Computed values

pyrochlore calcium pyroniobate, substitutional K impurity at the Nb site (K(Nb)), substitution level 1/8 | GGA-PBEsol | ΔE_sub 12.12 eV
Cr3 In1 Mg2 S8 (No. 166) | PBEsol+DMFT (remark: not the ground state) | maximum dynamically screened moment of a d shell in the paramagnetic state 3.165 μ_B | maximum equal-time d-shell moment 3.365 μ_B
Mo1 N1 Ti1 (No. 129) | PET-MAD-S 1.6 (machine-learned potential) | C44 110.3 GPa | Poisson's ratio (Voigt–Reuss–Hill average) 0.271 | aggregate compressional wave velocity VP 7.420 km s⁻¹ | polycrystalline shear wave velocity 4.160 km s⁻¹ | elastic-constant Debye temperature TD 606.5 K
Rb3As2 (C2/c), (110) surface, 18.9 Å film | GGA-PBEsol | work function φ 1.89 eV
Y4HfN5 (I4/m), (110) surface, 5.3 Å film | GGA-PBEsol | surface formation energy 1.90 J/m2
MnCoP6 (C2/m), neutral P-on-Co antisite, 32-atom cell | HSE06 | near-Fermi-level density of states (DOS, window half-width ≈ 0.4 eV) 0.048 states/eV per atom | spin polarisation of the electronic states near the Fermi level -75.64 % | total magnetization of the cell 5.992 μ_B | maximum local spin moment 2.224 μ_B
Co1 Fe9 Pt2 (No. 123), substitutional Ag impurity at the Fe site (Ag(Fe)) (site 3 of 4), substitution level 1/18 | GGA-PBEsol | ΔE_sub 0.91 eV
Te4 V1 Zr1 (No. 10) | LDA | net magnetization 0.21 μB per atom
(110)-oriented Co5 Mn1 surface (No. 123), t_film = 6.9 Å | PET-OMat-S (machine-learned potential) | surface formation energy 2.57 J/m2
(100)-oriented In1 Rh2 Zr2 surface (No. 127), t_film = 7.5 Å | optB88-vdW (remark: doubtful: it includes the strain energy of another functional's geometry) | surface formation energy 1.92 J/m2
N1 Ta1 W1 (No. 157), neutral vacant N site (Va(N)) (site 1 of 2), 27-atom supercell, referenced to the pure elements | HSE06 (remark: doubtful: it includes the strain energy of another functional's geometry) | formation energy E_f 1.64 eV
Co2 Sn3 Y3 (No. 2), substitutional Bi impurity at the Sn site (Bi(Sn)) (3-fold site), substitution level 1/12 | MACE-MPA-0 (machine-learned potential) | ΔE_sub 0.44 eV
AuAgIn, (001) film, about 9 Å thick, with Sn for the outermost Au | HSEsol (remark: doubtful) | work function φ 4.14 eV
Ir1 Pt8 (No. 139) | GGA-PBEsol (remark: without LO-TO splitting) | top zone-centre optical mode 172 cm^-1
Ag2 Hg1 S4 Si1 (No. 31) | PET-OMat-S (machine-learned potential) | elastic-constant Debye temperature TD 213.4 K
(110)-oriented platinum digermanide surface (No. 58), t_film = 16.9 Å | HSE06 | theoretical band gap 0.00 eV [experimental value: bulk PtGe2 (Pnnm): band gap = 0 eV (metallic, no gap)]